Compound, Symmetry, Method, 5d-projected local density of states at the Fermi level per eV per tantalum atom, 3d-projected local density of states at the Fermi level per eV per vanadium atom, 5s-projected local density of states at the Fermi level per eV per tellurium atom, 5p-projected local density of states at the Fermi level per eV per tellurium atom
Ta2VTe6, C2/m, r²SCAN+rVV10, 0.47, 0.42, 0.005, 0.15